Formula	System	Method	Initial-state Bader charge of Mo (no core hole) [e]	Mo Bader charge (core-hole state, incl. hole charge) [e]
Mo(110)-(2×1) with 0.5 ML of O in threefold hollow sites	surface Mo atom (bonded to O and 10 Mo, and to O and C of the adsorbate; 1.1 Å below the adsorbate-free surface's top heavy atom) beside intact adsorbed MeCHO, 0.89 nm⁻² coverage	r2SCAN on r2SCAN+rVV10 geometries	0.72	0.26